{"formula": "ZrTi3Nb3", "case": "(001)-oriented film, ≈15-Å-thick layer with the outermost Zr substituted by Ta, indices in the ordered crystal's lattice basis", "xc": "HSE06", "work function [eV]": 3.68}
{"formula": "PtNi2Cu3", "sg": "P3m1", "case": "(11-20)-oriented surface, slab thickness = 7.8 Å", "xc": "PBEsol", "work function [eV]": 4.75}